formula & symmetry & theory & calculated widest DOS gap near the Fermi level E$_{F}$ [eV] & calculated highest occupied to lowest unoccupied eigenvalue gap [eV] \\
\hline
Ga$_{2}$S$_{2}$Te & I4$_{1}$md, tetragonal & HSE06@PBE & 2.862 & 2.862 \\
W$_{2}$Mo$_{2}$S$_{7}$Se & Pm, monoclinic & HSE03 & 1.156 & 1.156 \\